DFT-r2SCAN gives F bound to the Ti vacancy in tetragonal TiTaN$_2$ (I4$_1$/amd) (F with 6 N + 2 Ta + 1 Ti neighbours) (remark: the real crystal is probably full of vacancies, unlike this ideal one) a closest F-N contact of 2.16 Å, a closest F-Ta contact of 2.16 Å, a closest F-Ti contact of 2.20 Å and a distance from F to the nearest ideal Ti lattice site (vacant) of 0.90 Å.